First-principles data

Compound & Symmetry & Theory & Result \\
\hline
DyRu2Ge2 & I4/mmm & DFT-r2SCAN & states at the Fermi level 0.43 per eV per atom \\
NaZnInCl$_{4}$ & No. 11 & r²SCAN+rVV10 shifted to the HSE06 gap & onset of direct absorption at 1 per μm 4.66 eV; computed onset above band gap 0.26 eV; onset of direct absorption at 10 per μm 4.74 eV; direct absorption at 589 nm 0.00 per μm; efficiency of an ideal solar cell 0.5 μm thick by direct absorption 0.0 % \\